Computed values

compound; symmetry; case; method; density of states within about 0.4 eV of the Fermi energy [states/eV per atom]
B₂Bi₂Rh₆Sn₃; P6̄2m; Fe_Rh, 1 in every 12 substituted; GGA-PBEsol; 0.438